Calculated properties

Task: estimate the r²SCAN result for TlIO3 in R3m.
Answer: Tl-projected mean phonon frequency 39 cm⁻¹, I-projected mean phonon frequency 192 cm⁻¹ and O-projected mean phonon frequency 356 cm⁻¹

Task: estimate the r²SCAN result for YBiMg2O6 in R3.
Answer: Y-projected mean phonon frequency 185 cm⁻¹, Bi-projected mean phonon frequency 160 cm⁻¹, Mg-projected mean phonon frequency 320 cm⁻¹ and O-projected mean phonon frequency 419 cm⁻¹

Task: estimate the r²SCAN+rVV10 result for CaIn2As2 in R-3m.
Answer: average phonon frequency 139 cm⁻¹, Debye temperature from the mean phonon frequency 266 K, largest phonon band gap 0 cm⁻¹, zero-point vibrational energy 25.8 meV/atom and specific heat at constant volume at 298 K 0.285 kJ/(kg K)

Q: What does r²SCAN give for Ba5V3O12F in P63/m?
A: The Ba-projected mean phonon frequency is 99 cm⁻¹, the V-projected mean phonon frequency is 423 cm⁻¹, the O-projected mean phonon frequency is 401 cm⁻¹ and the F-projected mean phonon frequency is 195 cm⁻¹.

Task: estimate the r²SCAN result for MgZr4O9 in C2/m.
Answer: Mg-projected mean phonon frequency 316 cm⁻¹, Zr-projected mean phonon frequency 228 cm⁻¹ and O-projected mean phonon frequency 453 cm⁻¹

Task: estimate the r²SCAN result for BaCu2As2 in I4/mmm.
Answer: Ba-projected mean phonon frequency 86 cm⁻¹, Cu-projected mean phonon frequency 121 cm⁻¹ and As-projected mean phonon frequency 140 cm⁻¹

Q: What does r²SCAN give for HfMo2 in Fd-3m?
A: The Hf-projected mean phonon frequency is 119 cm⁻¹ and the Mo-projected mean phonon frequency is 192 cm⁻¹.

Q: What does r²SCAN give for NaBaP3O6N3H3 in C2/m?
A: The Na-projected mean phonon frequency is 168 cm⁻¹, the Ba-projected mean phonon frequency is 100 cm⁻¹, the P-projected mean phonon frequency is 613 cm⁻¹, the O-projected mean phonon frequency is 484 cm⁻¹, the N-projected mean phonon frequency is 681 cm⁻¹ and the H-projected mean phonon frequency is 1664 cm⁻¹.